r2SCAN with spin–orbit coupling predicts that SrY2Si3O10 [P2_1/m] has a VB spin splitting of 0.00 meV, a valence-band spin-splitting coefficient α of 0.00 eV Å, a spin-orbit-induced spin splitting in the conduction band of 0.00 meV and a conduction-band spin-splitting coefficient α of 0.00 eV Å.
r²SCAN gives RbBiO2 [C2/c] a bulk-to-shear modulus ratio of 1.77, a P-wave velocity V_P of 2.76 km s⁻¹, a S-wave velocity V_S of 1.57 km s⁻¹, an average sound velocity of 1.74 km s⁻¹, a Debye temperature of 187 K and a κ_ph,min of 0.43 W m-1 K-1.
r²SCAN predicts that Ba2Ag4SnGe3 [P-4m2] has a formation energy from the elements of -0.3 eV per atom.
r²SCAN predicts that Hf4ZnGeC2 [P-6m2] has a volume per atom of 16 Å³/atom.
r²SCAN predicts that ZnCr2Se2S2 [F-43m] has a S-site V_zz of 3.87 ×10²¹ V/m², a S quadrupolar asymmetry parameter η_Q of 0.01, an absolute value of eQV_zz/h at the sulfur nucleus of 6.49 MHz and a maximum sulfur nuclear quadrupole resonance (NQR) frequency of 3.25 MHz.
r²SCAN predicts that LuAlCO [P6_3mc] has an energy above the hull (EAH) of 0.0 meV/atom, a cohesive energy E_c of 6.48 eV per atom and a density ρ of 7.52 g/cm3.
r²SCAN gives Ca2Ni3AuGe4 [P-4m2] a Ge 4p electron count per atom (filled states) of 3.3 and a mean energy of the filled germanium 4p states measured from the Fermi level of -3.31 eV.
HSE predicts that CaTi2O5 [Cmcm] has a calculated lowest direct bandgap of 4.43 eV and a bandgap calculated with spin–orbit coupling (SOC) of 4.41 eV.
r2SCAN+U+rVV10 predicts that TlCoMnCl6 [P1] has a site-resolved magnetic moment (Co) of -2.65 Bohr magnetons and a site-resolved magnetic moment (Mn) of 3.86 Bohr magnetons.
r2SCAN+rVV10 predicts that Rb2TaOCl5 [I4mm] has an electron DOS effective mass of 3.4 m₀, a 300 K effective density of conduction-band states N_C of 1.6e+20 cm⁻³, a ΔE to next CB of 1.52 eV, an effective mass of a hole (m*_h) of 2.4 m₀, a m*_DOS,h of 4.6 m₀ and a N_V (300 K) of 2.5e+20 cm⁻³.
r²SCAN gives ScRu2Ge2 [I4/mmm] a reflectivity (450 nm) of 43 %, a reflectivity (550 nm) of 43 %, a reflectivity (633 nm) of 47 % and a reflectivity (650 nm) of 47 %.
r2SCAN+U gives Rb2KU2O7 [Cmcm] a net spin moment with SOC of 0.94 μB per formula unit.